Simulation summary

According to RPBE at r²SCAN's lattice, a pair made of a C-for-Si substitution and a Hf-for-Si substitution in α-quartz SiO2 (No. 154) (charge +1, C1 symmetry, local vibrational mode: the 2nd highest of 2) (remark: its lab check passed, but had no case like this) has a harmonic wavenumber of 1411 cm-1.